With PBEsol+D3(BJ), we obtain for In2Al2GaP4As (Imm2) (remark: doubtful: it includes the strain energy of another functional's geometry) an energy of mixing from In2Al3P4As and In2Ga3P4As in the Imm2 structure of -3.501 meV/atom.